Calculated properties

| crystal | symmetry | method | crystal density [g/cm^3] | energy above the lowest-energy combination of other phases [meV per atom] | cohesion energy [eV/atom] |
|---|---|---|---|---|---|
| CaMnN3Ti | Pmmn, no. 59 | r2SCAN meta-GGA | 4.39 | -6 | 5.36 |
| Mn2Sc2S5 | P2/c | r2SCAN+rVV10 | 3.14 | 118 | 5.03 |